## Cr2Te2Cl in Pnma
r2SCAN+rVV10 results
net magnetic moment μ: 1.40 μB/atom

## LiScZrO4 in P2/c
DFT-r2SCAN results
net magnetic moment μ: 0.00 μB/atom

## Sm2Mg3Os in P4/mmm
DFT-PBEsol results
remark: 4f moments left out
net magnetic moment μ: 0.00 μB/atom

## Rb3TlO3 in P-1
DFT-PBE results
net magnetic moment μ: 0.00 μB/atom